First-principles data

model 4 of the SiO<sub>2</sub>/Si(001) interface, O atom (bonded to 2 Si at 1.57 to 1.81 Å with an angle of 153°; 0.0 Å from the defect's centre; 3.1 Å into the amorphous SiO2 from the interface) at an O dangling bond (backed by one Si) (charge -1; 3.1 Å into the amorphous SiO2 from the interface) in a stack; PBEsol ΔSCF on HSE06 geometries (remark: atoms' shifts narrowly missed their lab check; one small model of the interface); change in the same atom's O 1s binding energy on introducing the defect -2.41 eV; initial-state O 1s binding energy shift relative to the same atom in the defect-free structure -1.75 eV; final-state relaxation contribution to the O 1s BE shift vs. the same atom with no defect -0.66 eV
Σ17 (223)[1-10] symmetric tilt grain boundary in fluorite NiSi2; RPBE (remark: not checked against measurements; a lower structure may exist; may depend on the cell's size); specific grain boundary energy 0.741 J/m^2
m-ZrO<sub>2</sub>, point defect Os<sub>Zr</sub>, total magnetic moment 0 μB for q = -2 and 1 μB for q = -3, metastable configuration at q = -2; HISS (remark: one charge is never the lowest (negative U)); offset ΔQ of the potential energy curve minima for charge states -2 and -3 17.79 amu^½ Å; largest single-atom relaxation between charge states -2 and -3 1.23 Å
CCN* → CN* + C* on Ru(10-15); r2SCAN+rVV10//rev-vdW-DF2 (remark: the same calculation in rev-vdW-DF2 missed its lab check); reaction barrier measured from the adsorbed reactant 1.17 eV
bare tetragonal W2N(001), of the β-Mo2N type, reaction RuO4 → RuO3* + O*, 10 Pa gas pressure, 1.46 nm² cell; transition-state theory on optB88-vdW//r2SCAN+rVV10 (remark: r2SCAN+rVV10 missed its lab check on sticking probabilities; a higher saddle may lie on the way; its electronic state is in doubt; other bonds change too; the saddle may be that of another motion; the slab has a lower form); Arrhenius activation energy of the reaction from the adsorbed state at 250 °C 0.86 eV; log10[k(250 °C)/s⁻¹] for the adsorbed precursor state reacting 5.4; log10 of the forward turnover frequency in s⁻¹ at 250 °C, neglecting the reverse reaction 4.2
amorphous Si3N4 with 4.3 NH2 and 4.3 NH per nm², reaction Ru(dmbd)(CO)3 → Ru(dmbd)(CO)2* + CO (Ru(dmbd)(CO)3 = tricarbonyl(2,3-dimethylbutadiene)ruthenium) at a full inhibitor layer of butanal (bound by butanal → C4H8O*; 0.9 per nm²), 1.16 nm² cell; HSE06-D3(BJ)//r2SCAN+rVV10 (remark: not checked against measurements; a spectator ligand has slipped on or left its metal; its edge-sharing tetrahedra may be unusually reactive; one patch of a glass that a learned potential made; the slab has a lower form); reaction energy including product desorption, relative to the separated reactants 1.14 eV
surface reaction AlF<sub>2</sub>_ads → AlF_ads + F_ads on single-crystal W(110); optB88-vdW//rev-vdW-DF2 (remark: this method puts whole depositions too far uphill); ΔE of reaction with adsorbates at infinite separation 0.27 eV
amorphous Al2O3 with 7.2 OH per nm², etch step *Al + *OH + HBr(g) → *Al-Br + H2O(g) (HBr turning OH into H2O), 1.11 nm² cell; HSE06-D3(BJ)//r2SCAN+rVV10 (remark: not checked against measurements; a higher saddle may lie on the way; a lower path may exist; one patch of a glass that a learned potential made; other bonds change too; the saddle covers only a later part of the step; the saddle covers only part of the step; the surface is metastable, as it has a lower form); reverse reaction barrier with the products still adsorbed 0.14 eV
Si dangling bond with three C neighbors and an added F atom near the 4H-SiC(1-100)/SiO<sub>2</sub> interface, 0.4 Å on the 4H-SiC side of interface 2; r2SCAN (remark: one site in one model; a nearby site is lower; a lower state of another sort isn't counted; the site was built around H, so may be tight; a lower structure may be missing; not checked against measurements); dissociation energy for release of a free F atom, defect charge q = 0 in both initial and final states 6.36 eV
aqueous conversion of [Cu(C2H8N2)2(H2O)2]²⁺ (octahedral, doublet, ligand bound by 4 amine N) to [Cu(C2H8N2)2]²⁺ (square planar, doublet, ligand bound by 4 amine N), balanced by liquid water; ligand, in any protonation state: ethylenediamine; PBE0-D3(BJ)/SMD//B3LYP-D4 with no outer waters (remark: not checked against measurements); Gibbs energy change under standard-state conditions at 25 °C -0.4 kJ mol⁻¹
amorphous InZnO_x (In/Zn = 1/3), Zn atom (bonded to 4 O; 3.93 Å from the defect) at an O vacancy holding one H (charge -1; as H on metal; the missing O was bonded to 1 In and 3 Zn; nearest metals In at 1.4 Å, Zn at 1.8 Å, Zn at 2.1 Å, Zn at 2.7 Å and Zn at 3.3 Å); HSE06 on r2SCAN geometries (remark: such values missed their lab check; a learned potential made the glass; it may ionize in a larger cell; metals trap two of the electrons, and in HSE06 such forms are almost never as stable as charge +1); nuclear quadrupole coupling constant C_Q of ⁶⁷Zn 16.3 MHz
BHBr<sub>2</sub>* on Mo(110); r2SCAN+rVV10//rev-vdW-DF2 (remark: the same calculation in rev-vdW-DF2 missed its lab check on binding energies; some starts fell apart, so it may be short-lived); harmonic-oscillator adsorption free energy at 10 Pa, 200 °C -1.74 eV; harmonic-oscillator adsorption free energy at 10 Pa, 300 °C -1.48 eV; harmonic-oscillator adsorption free energy at 10 Pa, 400 °C -1.22 eV
HfO<sub>2</sub> film on the Si(001) substrate, O atom (bonded to 3 Hf at 2.10 to 2.14 Å; 3.4 Å from the defect's centre; 2.3 Å into the amorphous HfO2 from the interface) at a Si dangling bond (backed by three Si) with P in place of the Si (charge 0; 0.5 Å into the Si from the interface) in a stack; r2SCAN ΔSCF on HSE06 geometries (remark: atoms' shifts narrowly missed their lab check; one small model of the interface); O 1s XPS peak shift toward higher binding energy from the average position inside the amorphous HfO<sub>2</sub> before the defect is introduced -0.09 eV
amorphous In-Ga-Zn-O (In:Ga:Zn = 5:1:6), Zn atom (bonded to 4 O at 1.90 to 2.04 Å) (the higher in coupling of 2 such), melt-quench model no. 4, without defects; HSE06 on r2SCAN geometries (remark: such values missed their lab check; a learned potential made the glass); nuclear quadrupole coupling constant C_Q of ⁶⁷Zn 23.5 MHz
gas-phase reaction AlHMe2 + HF → AlHMeF + CH4; PBE0-D3(BJ); absolute value of the TS imaginary frequency 405 cm-1; transition-state F-H bond length (bond being broken) 1.029 Å; transition-state Al-C bond length (bond being broken) 2.061 Å; r‡(C···H), forming 1.637 Å; r‡(Al···F), forming 1.982 Å
Si-I, vanadium at a substitutional site, 1 × 10^20 defects per cm^3, each with charge -1 and 2 unpaired electrons, no phonon scattering by free carriers; r2SCAN + T-matrix and Boltzmann transport (remark: this method missed its lab check on dopants that give free carriers; leaves out scattering by the defect's spin or reorientation); loss of lattice thermal conductivity (LTC) at room temperature 48 %; Δ(1/κ) at room temperature 5.7 m K/kW
Ge_B in free-standing monolayer h-BN; HSE06 (remark: such values missed their lab check); (+/0) thermodynamic transition level above the valence band edge 0.87 eV; Fermi-level position of the +1/0 charge-state transition, with the vacuum level as zero -5.70 eV; (0/-) thermodynamic transition level above the valence band edge 3.32 eV; Fermi-level position of the 0/-1 charge-state transition, with the vacuum level as zero -3.25 eV
a-WO<sub>3</sub> with 4.1 OH/nm² (W native oxide model), reaction Ru(C6H6)(chd) → C12H13Ru* + H* (by C-H scission; Ru(C6H6)(chd) = (benzene)(1,3-cyclohexadiene)ruthenium), 1.46 nm² surface unit cell; HSE06-D3(BJ)//r2SCAN+rVV10 (remark: not checked against measurements; one patch of a glass that a learned potential made); energy of the adsorbed products relative to the separated reactants -0.02 eV
amorphous InGaZnO<sub>4</sub>, Ga atom (with a share of the trapped electrons; neighbours O at 1.88, 1.90, 2.05 and 2.16 Å; nearest metal Zn at 2.91 Å; 1.86 Å from the defect) at an O vacancy (charge 0; the missing O was bonded to 1 In, 1 Ga and 1 Zn; nearest metals Zn at 1.6 Å, Ga at 1.9 Å, In at 1.9 Å, Ga at 2.6 Å and Ga at 3.0 Å); r2SCAN (remark: such values missed their lab check; a learned potential made the glass); ⁷¹Ga NMR quadrupolar coupling parameter C_Q -16.3 MHz; electric-field-gradient (EFG) asymmetry η 0.11
Sc-doped wurtzite AlN with Sc on 29.2% of cation sites, zero stress, one Al<sub>34</sub>Sc<sub>14</sub>N<sub>48</sub> SQS supercell, coherent switching path through the planar layered-hexagonal structure; LDA; spontaneous polarisation along c, taken as half the switched charge 113.6 μC/cm²
SiC (4H polytype, (0001) surface, each top Si singly H-terminated), etch step (*C)2SiH2 + H(g) → (*C)SiH3 + *C• (H• breaking the Si-C back bond, from the Si side; once the site has reacted with 1 H2), 0.98 nm² supercell; HSE06-D3(BJ)//r2SCAN+rVV10 (remark: this method missed its lab check on barriers; a lower path may exist; on the hexagonally stacked one of this polytype's two terraces; semilocal DFT tends to lower or remove radicals' barriers); E<sub>act</sub> (adsorbed reactants → TS) 0.17 eV; barrier height relative to the separated reactants 0.13 eV; overall energy barrier (largest rise from any state to a later one) 0.28 eV
SiMe3Cl adsorbed on hydroxylated monoclinic HfO2(001), with 7.6 bridging OH per nm², not dissociated, surface concentration 0.95E14 cm-2; r2SCAN+rVV10 (remark: at best metastable, as a reacted form is lower in r2SCAN+rVV10); net atoms-in-molecules (Bader) charge on the adsorbate 0.02 e; adsorbate-induced shift of the vacuum level -0.73 eV
gas-phase abstraction Ir(MeCp)(chd) + NH2 → Ir(cyclo[CH2CHCHCHCHCH])(MeCp) + NH3, chd: 1,3-cyclohexadiene; ωB97M-V//ωB97X-D3(BJ); κ<sub>Eckart</sub> (highest TS, 100 °C) 4.1; κ<sub>Eckart</sub> (highest TS, 200 °C) 2.5; κ<sub>Eckart</sub> (highest TS, 300 °C) 1.9; κ<sub>Eckart</sub> (highest TS, 400 °C) 1.6
W-doped Ir(100) (one substitutional W in the topmost layer); r2SCAN+rVV10 on rescaled rev-vdW-DF2 geometries (remark: the same calculation in rev-vdW-DF2 missed its lab check on pure metals; the real surface reconstructs, unlike this one); E<sub>f</sub>(W_Ir) with respect to solid W and Ir -0.27 eV; segregation energy ΔE<sub>seg</sub> referenced to a like site 3.8 Å beneath the surface (negative values favour this site) 0.68 eV
gaseous GaCl2(OMe), name: dichloro(methoxo)gallium; binary-encounter-Bethe (BEB) theory on Hartree-Fock orbitals with an ωB97M-V threshold (remark: not checked against measurements); ionization rate constant K<sub>iz</sub> for Maxwellian electrons at T<sub>e</sub> = 2 eV 1.5e-16 m³/s; ionization rate constant K<sub>iz</sub> for Maxwellian electrons at T<sub>e</sub> = 3 eV 1.6e-15 m³/s; ionization rate constant K<sub>iz</sub> for Maxwellian electrons at T<sub>e</sub> = 5 eV 1.3e-14 m³/s; ionization rate constant K<sub>iz</sub> for Maxwellian electrons at T<sub>e</sub> = 10 eV 7.7e-14 m³/s
Cu<sub>2</sub>GeS<sub>3</sub> in Imm2, geometry optimized at the r²SCAN level, axis convention a < c < b; r2SCAN+SOC + Boltzmann transport with a constant mean free path (remark: the same calculation in r2SCAN missed its lab check; its Fermi surface is small, so slight doping could change this greatly; it has a gap, or nearly one, in some functional, so may be no metal; a component's sign depends on the scattering that is assumed; so anisotropic that a polycrystal's value can lie far from the mean); weak-field ordinary Hall coefficient at 295 K with the magnetic field along the a axis -1240 ×10⁻¹⁰ m³/C; low-field ordinary Hall constant at 295 K for a field applied along the b direction (positive if hole-like) 341 ×10⁻¹⁰ m³/C; normal Hall coefficient at 295 K in a weak magnetic field parallel to c (negative for n-type conduction) -1120 ×10⁻¹⁰ m³/C; ordinary Hall effect (OHE) coefficient averaged over orientations at 295 K (weak field, negative for electrons) -672 ×10⁻¹⁰ m³/C
a regular Ga-O bond near the interface of amorphous Al2O3 on amorphous In3GaZn2O8, 0.4 Å into the amorphous Al2O3 from interface 1, total charge 0, reaction: Ga-O + NH3 → Ga-NH2 + H-O; HSE06 (remark: one path at one site in one model; the products have a lower arrangement; not checked against measurements); energy of the final state with respect to the neutral site plus free NH<sub>3</sub> 1.96 eV
insertion channel of the gas-phase SiH<sub>2</sub> + NbI<sub>5</sub> reaction leading to Nb(SiH<sub>2</sub>I)I<sub>4</sub>; ωB97X-D3(BJ) (remark: the bond is only partly broken in the product); reaction entropy change ΔS at 298 K and a pressure of 1 bar -165.7 J/(mol K); zero-point vibrational energy contribution to the heat of reaction 17.5 kJ mol⁻¹
gas-phase dissociative ionization e⁻ + Ru(cod)(CO)2 → Ru(cod)(CO) + CO⁺ + 2 e⁻, cod: 1,5-cyclooctadiene; B2GP-PLYP-D3(BJ)//ωB97X-D3(BJ) (remark: not checked against measurements); 0 K thermochemical limit for the reaction 15.92 eV
atomic O on the Al(111) surface, 2.0 O atoms/nm², most stable site; rev-vdW-DF2 (remark: this method missed its lab check on pure metals); binding energy of O on the surface with respect to gaseous H<sub>2</sub>O − H<sub>2</sub> (negative when exothermic) -2.05 eV
regular Hf-O bond near the interface of HfO2/nitrided SiO2 on Si(001), 1.1 Å into the amorphous SiO2 from interface 2, the first interface of SiO2 with HfO2, total charge 0, reaction: Hf-O + H2 → Hf-H + H-O; r2SCAN+rVV10 + transition-state theory with a kT/h prefactor (remark: one path at one site in one model; the bonds that change differ from those named; an end point may not be fully relaxed; not checked against measurements); base-10 logarithm of the zero-point-corrected forward rate in s⁻¹ at 125 °C -21.4; base-10 logarithm of the zero-point-corrected forward rate in s⁻¹ at 400 °C -7.2; log10 k<sub>r</sub> (s⁻¹, ZPE-corrected, T = 125 °C) 3.9; log10 k<sub>r</sub> (s⁻¹, ZPE-corrected, T = 400 °C) 7.8
gas-phase dissociation SiF4(py)⁻ → SiF3(py)⁻ (as loosely held pieces) + F, py: pyridine; ωB97M-V//ωB97X-D3(BJ) (remark: not checked against measurements); energy change on dissociation at 0 K 5.44 eV